Computed values

HSE06 on r2SCAN geometries gives an O atom (bonded to 1 In, 1 Ga and 1 Zn at 1.86 to 2.19 Å) in a-InGaZnO (In:Ga:Zn = 2:2:1) (defect-free quenched configuration #8) (remark: such values missed their lab check; a learned potential made the glass) an oxygen-17 quadrupolar coupling C_Q of 6.12 MHz. LAK on r2SCAN geometries gives an O atom (bonded to 1 In and 2 Zn at 1.87 to 2.09 Å) in amorphous phase of InGaZnO4 (3 K/ps quench) (defect-free quenched configuration #5) (remark: such values missed their lab check; a learned potential made the glass) an oxygen-17 quadrupolar coupling C_Q of 4.58 MHz. LAK on r2SCAN geometries predicts that an O atom (bonded to 4 Zn; 3.03 Å from the defect) at an O vacancy (charge +2; the missing O was bonded to 2 In and 2 Zn; nearest metals Zn at 2.1 Å, In at 2.3 Å, In at 2.5 Å, Zn at 3.0 Å and Zn at 3.1 Å) in amorphous In-Zn mixed oxide with a molar In-to-Zn ratio of 1:1 (remark: such values missed their lab check; a learned potential made the glass) has an oxygen-17 quadrupolar coupling C_Q of 3.01 MHz. r²SCAN gives an O atom (bonded to 2 In and 1 Ga; 2.75 Å from the defect) at interstitial H (charge +1; as a hydroxyl; nearest metals Zn at 2.4 Å, In at 2.5 Å, Ga at 2.6 Å, Ga at 2.9 Å and In at 2.9 Å) in a-InGaZnO (In:Ga:Zn = 3:1:2) (remark: such values missed their lab check; a learned potential made the glass; includes a lasting rearrangement of the glass) an oxygen-17 quadrupolar coupling C_Q of 5.36 MHz and a quadrupolar asymmetry of 0.60. r2SCAN with semicore states predicts that an O atom (bonded to 2 In and 2 Ga at 1.92 to 2.15 Å) in a-InGaZnO (In:Ga:Zn = 1:4:1) (defect-free quenched configuration #1) (remark: such values missed their lab check; a learned potential made the glass) has an oxygen-17 quadrupolar coupling C_Q of 2.33 MHz. LAK on r2SCAN geometries gives an O atom (bonded to 1 Ga and 2 Zn; 2.90 Å from the defect) at an O vacancy (charge +2; the missing O was bonded to 4 Zn; nearest metals Zn at 1.9 Å, Zn at 2.4 Å, Zn at 2.7 Å, Zn at 2.8 Å and Ga at 3.1 Å) in amorphous Ga-Zn mixed oxide with a molar Ga-to-Zn ratio of 1:5 (remark: such values missed their lab check; a learned potential made the glass; includes a lasting rearrangement of the glass) an oxygen-17 quadrupolar coupling C_Q of 4.40 MHz. HSE06 on r2SCAN geometries predicts that an O atom (bonded to 2 In and 1 Ga; 3.08 Å from the defect) at interstitial H (charge -1; as H on metal; nearest metals In at 1.9 Å, In at 2.0 Å, Ga at 3.2 Å, Ga at 3.3 Å and In at 3.3 Å) in amorphous In-Ga-Zn oxide (In:Ga:Zn = 2:1:1) (remark: such values missed their lab check; a learned potential made the glass; usually not the lowest form at this charge) has an oxygen-17 quadrupolar coupling C_Q of 6.09 MHz. r²SCAN gives an O atom (bonded to 2 In and 2 Ga; 3.56 Å from the defect) at interstitial H (charge +1; as a hydroxyl; nearest metals Ga at 2.5 Å, Zn at 2.7 Å, In at 2.8 Å, Ga at 3.4 Å and Ga at 3.4 Å) in a-InGaZnO (In:Ga:Zn = 1:3:2) (remark: such values missed their lab check; a learned potential made the glass) an oxygen-17 quadrupolar coupling C_Q of -2.33 MHz and a quadrupolar asymmetry of 0.52. r²SCAN gives an O atom (bonded to 2 In and 1 Zn; to 2 In, 1 Ga and 1 Zn without the defect; 1.75 Å from the defect) at an O vacancy (charge 0; the missing O was bonded to 3 In and 1 Zn; nearest metals In at 1.7 Å, In at 1.9 Å, Zn at 2.2 Å, In at 2.7 Å and In at 3.5 Å) in a-InGaZnO (In:Ga:Zn = 5:1:3) (remark: such values missed their lab check; a learned potential made the glass) an oxygen-17 quadrupolar coupling C_Q of 3.06 MHz and a quadrupolar asymmetry of 0.30. r2SCAN with semicore states predicts that an O atom (bonded to 2 In, 1 Ga and 1 Zn at 1.90 to 2.37 Å) in a-InGaZnO (In:Ga:Zn = 4:2:3) (defect-free quenched configuration #3) (remark: such values missed their lab check; a learned potential made the glass) has an oxygen-17 quadrupolar coupling C_Q of 2.18 MHz. LAK on r2SCAN geometries gives an O atom (bonded to 2 In, 1 Ga and 1 Zn at 1.92 to 2.38 Å) in a-InGaZnO (In:Ga:Zn = 1:1:2) (defect-free quenched configuration #3) (remark: such values missed their lab check; a learned potential made the glass) an oxygen-17 quadrupolar coupling C_Q of 2.06 MHz. r²SCAN predicts that an O atom (bonded to 3 In and 1 Ga; 3.67 Å from the defect) at interstitial H (charge -1; as a hydroxyl; nearest metals Ga at 2.4 Å, In at 2.4 Å, Zn at 2.6 Å, In at 2.8 Å and In at 3.1 Å) in a-InGaZnO (In:Ga:Zn = 10:1:1) (remark: such values missed their lab check; a learned potential made the glass; metals trap two of the electrons, and in HSE06 such forms are almost never as stable as charge +1; includes a lasting rearrangement of the glass) has an oxygen-17 quadrupolar coupling C_Q of -1.84 MHz and a quadrupolar asymmetry of 0.38. LAK on r2SCAN geometries gives an O atom (bonded to 2 In and 2 Zn at 1.95 to 2.18 Å) in a-InGaZnO (In:Ga:Zn = 3:1:1) (defect-free quenched configuration #3) (remark: such values missed their lab check; a learned potential made the glass) an oxygen-17 quadrupolar coupling C_Q of -1.99 MHz. r2SCAN with semicore states gives an O atom (bonded to 1 In, 1 Ga and 2 Zn at 1.95 to 2.18 Å) in a-InGaZnO (In:Ga:Zn = 2:1:2) (defect-free quenched configuration #2) (remark: such values missed their lab check; a learned potential made the glass) an oxygen-17 quadrupolar coupling C_Q of -2.74 MHz. HSE06 on r2SCAN geometries gives an O atom (bonded to 4 In; to 3 In without the defect; 2.70 Å from the defect) at interstitial H (charge -1; as H on metal; nearest metals In at 1.8 Å, In at 2.2 Å, In at 2.5 Å, In at 3.0 Å and In at 3.1 Å) in amorphous In-Ga mixed oxide with a molar In-to-Ga ratio of 3:1 (remark: such values missed their lab check; a learned potential made the glass; usually not the lowest form at this charge) an oxygen-17 quadrupolar coupling C_Q of -2.60 MHz. HSE06 on r2SCAN geometries predicts that an O atom (bonded to 2 In and 2 Ga; 3.08 Å from the defect) at an O vacancy (charge +2; the missing O was bonded to 2 In and 1 Ga; nearest metals Ga at 2.5 Å, In at 2.5 Å, In at 2.6 Å, Ga at 2.7 Å and In at 3.4 Å) in amorphous In-Ga mixed oxide with a molar In-to-Ga ratio of 1:1 (remark: such values missed their lab check; a learned potential made the glass; the sign means little, as η is near 1) has an oxygen-17 quadrupolar coupling C_Q of 2.93 MHz. LAK on r2SCAN geometries gives an O atom (bonded to 2 Ga and 1 Zn at 1.83 to 2.02 Å) in amorphous Ga-Zn mixed oxide with a molar Ga-to-Zn ratio of 2:1 (defect-free quenched configuration #1) (remark: such values missed their lab check; a learned potential made the glass) an oxygen-17 quadrupolar coupling C_Q of 5.74 MHz. LAK on r2SCAN geometries gives an O atom (bonded to 1 In and 3 Ga; 2.47 Å from the defect) at an O vacancy (charge 0; the missing O was bonded to 1 In and 3 Ga; nearest metals In at 1.8 Å, Ga at 1.9 Å, Ga at 2.3 Å, Ga at 2.3 Å and Ga at 3.2 Å) in amorphous In-Ga mixed oxide with a molar In-to-Ga ratio of 1:2 (remark: such values missed their lab check; a learned potential made the glass) an oxygen-17 quadrupolar coupling C_Q of 2.66 MHz. r²SCAN gives an O atom (bonded to 3 In and 1 Zn; 2.72 Å from the defect) at interstitial H (charge -1; as a hydroxyl; nearest metals Zn at 2.4 Å, Zn at 2.5 Å, In at 2.6 Å, In at 2.6 Å and In at 3.1 Å) in amorphous In-Ga-Zn oxide (In:Ga:Zn = 5:1:6) (remark: such values missed their lab check; a learned potential made the glass; it may ionize in a larger cell; metals trap two of the electrons, and in HSE06 such forms are almost never as stable as charge +1; includes a lasting rearrangement of the glass) an oxygen-17 quadrupolar coupling C_Q of 2.45 MHz and a quadrupolar asymmetry of 0.85. HSE06 on r2SCAN geometries gives an O atom (neighbours Ga at 1.80 Å (which has 4 O), In at 2.13 Å (6 O), In at 2.23 Å (5 O), Zn at 2.36 Å (4 O); 2.6 Å from the defect) at an O vacancy holding two H (charge 0; as two H on metals; the missing O was bonded to 2 In and 1 Zn; nearest metals In at 2.0 Å, Zn at 2.3 Å, In at 2.4 Å, Ga at 2.8 Å and Ga at 3.4 Å) in amorphous In-Ga-Zn oxide (In:Ga:Zn = 3:2:1) (remark: such values missed their lab check; a learned potential made the glass) an oxygen-17 quadrupolar coupling C_Q of -3.68 MHz and a quadrupolar asymmetry of 0.74. LAK on r2SCAN geometries gives an O atom (bonded to 2 In and 1 Zn; 1.65 Å from the defect) at interstitial H (charge +1; as a hydroxyl; nearest metals Zn at 2.5 Å, In at 2.7 Å, In at 2.7 Å, In at 2.7 Å and Zn at 2.9 Å) in amorphous In-Ga-Zn oxide (In:Ga:Zn = 2:1:3) (remark: such values missed their lab check; a learned potential made the glass; includes a lasting rearrangement of the glass) an oxygen-17 quadrupolar coupling C_Q of -3.71 MHz. r²SCAN gives an O atom (bonded to 4 Zn at 1.99 to 2.12 Å) in amorphous In-Zn mixed oxide with a molar In-to-Zn ratio of 1:5 (defect-free quenched configuration #1) (remark: such values missed their lab check; a learned potential made the glass) an oxygen-17 quadrupolar coupling C_Q of -2.29 MHz and a quadrupolar asymmetry of 0.35. r²SCAN gives an O atom (bonded to 3 In and 1 Zn; 3.61 Å from the defect) at interstitial H (charge -1; as H on metal; nearest metals Zn at 1.6 Å, In at 2.1 Å, In at 3.1 Å, In at 3.6 Å and Zn at 3.6 Å) in amorphous In-Zn mixed oxide with a molar In-to-Zn ratio of 2:1 (remark: such values missed their lab check; a learned potential made the glass; usually not the lowest form at this charge) an oxygen-17 quadrupolar coupling C_Q of 3.50 MHz and a quadrupolar asymmetry of 0.55. r2SCAN with semicore states gives an O atom (bonded to 3 In and 1 Zn at 1.90 to 2.38 Å) in a-InGaZnO (In:Ga:Zn = 4:1:1) (defect-free quenched configuration #4) (remark: such values missed their lab check; a learned potential made the glass) an oxygen-17 quadrupolar coupling C_Q of -2.90 MHz.